We ran LDA on HfZrC2 (space group Pmmn) and found that its a-axis lattice constant is 3.259 Å, its lattice constant b is 4.609 Å and its c is 6.519 Å.
We ran PBE on delafossite PdCoO$_{2}$ and found that its formation energy from the elements is -0.84 eV/atom.
When a (0 0 1)-oriented GdN surface (space group Fm$\bar{3}$m) (9.8 Å film) is calculated with PET-OMat-S (machine-learned potential), the surface energy γ is 0.79 J m⁻².
When the neutral point defect Va$_\text{O}$ (next to 1 Sc and 1 Ta) in Ba$_{2}$ScTaO$_{6}$ (space group P4/mmm) (30-atom cell) is calculated with PBEsol, the mean radial shift ⟨Δr⟩ of the defect's first neighbours (negative if inward) is 0.053 Å and the largest host-atom relaxation distance is 0.081 Å.
We ran PBE on the point defect Cl$_\text{O}$ (site 2 of 4) in MgZnW$_{2}$O$_{8}$ (space group P2) (1 in 16) and found that its energy of substitution is 3.72 eV.
When a (0 1 0)-oriented TaW surface (space group Cmmm) (9.2 Å film) is calculated with PBE, the mean density of states in a window of roughly ±0.2 eV centred on E$_{F}$ is 0.821 states/eV per atom.
We ran PBE on Sb substituting for Ge (site 2 of 6) in Ge3Si2 (space group P1) (1 in 18) (remark: doubtful: the k-points may have missed a band edge, or a crossing of bands) and found that its computed width of the largest electronic gap close to E$_{F}$ is 0.529 eV. In the lab, Si0.4Ge0.6 (alloy, amorphous) shows an optical gap of 1.41 eV (film, hydrogenated alloy).
We ran HSE06 on a neutral Si interstitial in YScSi2O7 (space group C2/m) (44-atom cell) and found that its computed width of the largest electronic gap close to E$_{F}$ is 2.760 eV and its computed E$_{gap}$ (HOMO-LUMO) is 2.471 eV.
When YNbSe$_{4}$ (space group P$\bar{6}$m2) is calculated with PBE+D3(BJ) (remark: doubtful), the mean density of states in a window of roughly ±0.4 eV centred on E$_{F}$ is 0.831 states/eV per atom.
We ran PBEsol on Ta2VMn3Sn2 (space group Amm2) and found that its mean atomic volume is 15.5 A^3/atom.
When Sn3SSeTe (space group P3m1) is calculated with MACE-MPA-0 (machine-learned potential), the formation energy from the elements is -0.37 eV/atom.
When the neutral point defect Va$_\text{O}$ (next to 2 W) in α-WO$_{3}$ (space group P4/ncc) (32-atom cell) is calculated with PBEsol (remark: doubtful), the net spin magnetic moment per cell is 0.366 μB and the largest single-site spin moment (m$_{max}$) is 0.032 μB.
We ran PET-MAD-S 1.6 (machine-learned potential) on MgHg4Te5 (space group I-4m2) and found that its formation energy from the elements is -0.39 eV/atom.
When a sheet of BiSbS3 (space group C2/m) (1 layer) is calculated with LDA, the formation energy from the elements is -0.33 eV/atom.
We ran PBEsol on the point defect Se$_\text{N}$ (site 6 of 8) in GeSi$_{2}$N$_{4}$ (space group Pm) (1 in 16) and found that its a-axis lattice constant is 8.105 Å, its lattice constant b is 3.024 Å, its c is 7.762 Å, its mean dopant-site bond length (CN = 3) is 2.289 Å and its atomic volume change ΔΩ/Ω$_{0}$ is 5.211 %.
We ran PBE on a (0 1 0)-oriented Ge$_{2}$SiC$_{3}$ surface (space group Cm) (8.0 Å film) and found that its surface energy γ is 1.15 J m⁻².
We ran PBE+D3 on a (10$\bar{1}$0)-oriented CaMgS$_{2}$ surface (space group R$\bar{3}$m) (4.5 Å film) and found that its ionization energy is 5.07 eV.
We ran PBE on a (11$\bar{2}$0)-oriented PbSnTe$_{3}$ surface (space group R3m) (8.7 Å film) and found that its ionization energy is 4.29 eV.
We ran PBE on the neutral point defect Va$_\text{Pt}$ in B19 TiPt (space group Pmma) (32-atom cell, Ti-rich) and found that its defect formation energy is 1.31 eV.
We ran MACE-MPA-0 (machine-learned potential) on a (0 0 1)-oriented MoNi$_{4}$ surface (space group I4/m) (3.5 Å film) and found that its surface energy γ is 2.45 J m⁻².
We ran PBEsol on CsCrF4 (space group P-62m) and found that its theoretical density is 4.254 g/cm^3, its mean distance to the closest neighbouring atom is 2.088 Å, its a-axis lattice constant is 9.551 Å, its c is 3.867 Å and its mean interatomic distance between chromium and its 6 nearest neighbouring atoms is 1.909 Å. When it is measured, a = 9.65, c = 3.857 Å (hexagonal, 298 K, X-ray diffraction).
We ran PBEsol on Cs$_{3}$RbIrCuC$_{4}$ (space group P3m1) and found that its electron effective mass m* is 0.46 m_0.
When the (110) surface of BN (space group F-43m) (7.7 Å film) is calculated with PBE0@PBE, the electron affinity is 3.29 eV. Experiment gives BN (cubic, F-43m) an electron affinity of -0.3 eV.
We ran PBEsol on a (1 1 0)-oriented tetragonal BaO$_{2}$ surface (13.3 Å film) and found that its surface energy γ is 0.44 J m⁻².